| Crystal | Symmetry | Theory | Remark | Result |
|---|---|---|---|---|
| BaIrSn | C2/m | DFT (r2SCAN) | - | shortest Ir–Sn distance 2.67 Å; shortest Ba–Ir distance 3.00 Å |
| La3Ir2Cu3 | Cmcm, no. 63 | DFT (r2SCAN) | - | ρλ along the worst axis 43.5 ×10⁻¹⁶ Ω m² |
| C14H14Br2N6O | P-1 | r2SCAN+rVV10 | - | mean atoms-in-molecules (AIM) basin volume for C 9.1 Å^3; mean atoms-in-molecules (AIM) basin volume for H 5.5 Å^3; mean atoms-in-molecules (AIM) basin volume for O 20.4 Å^3; mean atoms-in-molecules (AIM) basin volume for N 14.6 Å^3; mean atoms-in-molecules (AIM) basin volume for Br 36.8 Å^3 |
| BaAg2ZnF6 | P2_1/c, no. 14 | DFT (r2SCAN) | - | ⟨q_Bader⟩(Ag) 0.76 e; ⟨q_Bader⟩(Ba) 1.70 e; ⟨q_Bader⟩(Zn) 1.52 e; ⟨q_Bader⟩(F) -0.79 e |
| Ti4Rh3Pd2 | C2/m, no. 12 | DFT (r2SCAN) | - | shortest Ti–Rh distance 2.45 Å; shortest Ti–Pd distance 2.64 Å |
| Ti2AuAl3 | R-3m, no. 166 | DFT (r2SCAN) | metallic, and in good metals electrons carry most of the heat | bulk-to-shear modulus ratio 1.52; longitudinal sound velocity 6.11 km/s; speed of sound (transverse waves) 3.62 km/s; Debye-averaged speed of sound 4.00 km/s; Θ_D 472 K; minimum lattice thermal conductivity κ_min 1.2 W/mK |
| Sr2Cu15Zn2 | R-3m, no. 166 | DFT (r2SCAN) | - | zz component of the Sr electric-field-gradient tensor in its principal axis system 2.93 ×10²¹ V/m²; asymmetry parameter of the electric field gradient at Sr 0.00; Sr quadrupolar coupling constant C_Q (absolute value) 21.6 MHz; Sr NQR frequency ν_NQR (highest line) 3.60 MHz; zz component of the Zn electric-field-gradient tensor in its principal axis system 2.71 ×10²¹ V/m²; asymmetry parameter of the electric field gradient at Zn 0.00 |
| Co2TiSn | P63/mmc | DFT (r2SCAN) | - | occupation n_5p per Sn atom 3.3; occupied Sn 5p band centre relative to E_F -4.03 eV |